{"compound": "Ge2Bi2Se5(010)", "space_group": "No. 8", "system": "11.5 Å thin film", "method": "HSEsol", "calculated minimum direct band gap [eV]": 1.506}
{"compound": "Zn4O3S(100)", "space_group": "No. 121", "system": "11.9 Å thin film", "method": "r2SCAN", "EA [eV]": 4.3}
{"compound": "ZrTi2N3", "space_group": "P-3m1", "method": "LDA", "mean density of states in a window of roughly ±0.4 eV centred on EF [states/eV per atom]": 0.383}
{"compound": "PtNi8", "space_group": "I4/mmm", "system": "(100) surface, 3.7 Å film", "method": "HSE06", "remark": "doubtful: the cells may be in different spin or electronic states, so their differences needn't come from the stated change", "net spin moment [μB per atom]": 0.9}
{"compound": "Au5Ag3In6Sn2", "space_group": "No. 25", "method": "HSE06", "mean density of states in a window of roughly ±0.4 eV centred on EF [states/eV per atom]": 0.282}
{"compound": "Pt2Te3", "space_group": "No. 166", "method": "r2SCAN", "mean density of states in a window of roughly ±0.4 eV centred on EF [states/eV per atom]": 0.297}
{"compound": "SrAgZn2In", "space_group": "No. 5", "system": "Ag-site Pd (Pd_{Ag}), 1/5 substitution", "method": "vdW-DF3-opt2", "mean density of states in a window of roughly ±0.4 eV centred on EF [states/eV per atom]": 0.509}
{"compound": "Pd3Cu2In", "space_group": "No. 12", "system": "In-site Mg (Mg_{In}), 1/6 substitution", "method": "r2SCAN", "mean density of states in a window of roughly ±0.4 eV centred on EF [states/eV per atom]": 0.276}
{"compound": "CoNi2Cu2Al5(110)", "space_group": "No. 99", "system": "6.1 Å thin film", "method": "HSE06", "net spin moment [μB per atom]": 0.1}
{"compound": "MgIn2SnO6", "space_group": "No. 146", "system": "neutral Sn vacancy (V_{Sn}), relative to the pure elements, supercell of 40 atoms", "method": "r2SCAN", "energy of formation [eV]": 11.5}
{"compound": "zinc(II) selenide", "space_group": "No. 160", "method": "PBEsol", "calculated minimum direct band gap [eV]": 1.268, "measured": "ZnSe (sphalerite, F-43m): band gap 2.58 eV (at Γ)"}
{"compound": "orthorhombic gadolinium manganite(001)", "system": "10.6 Å thin film", "method": "r2SCAN", "remark": "not the ground state", "work function Φ [eV]": 4.2}
{"compound": "MoTlOI4", "space_group": "No. 5", "system": "free-standing 2D crystal, 3 ML", "method": "optB86b-vdW+U", "remark": "not the ground state", "net spin moment [μB per atom]": 0.1}
{"compound": "NbV2Sn2S10", "space_group": "No. 164", "method": "HSE06+D3(BJ)", "mean density of states in a window of roughly ±0.4 eV centred on EF [states/eV per atom]": 0.179, "spin polarisation in the vicinity of the Fermi level [%]": 57.22, "maximum site-projected spin moment [Bohr magnetons]": 1.160}
{"compound": "RbKC2", "space_group": "Pnma", "system": "(010) surface, 14.3 Å film", "method": "rev-vdW-DF2", "calculated band gap [eV]": 2.3}
{"compound": "Rh4CoNi5(100)", "space_group": "No. 12", "system": "6.4 Å thin film", "method": "PBEsol", "work function Φ [eV]": 4.8}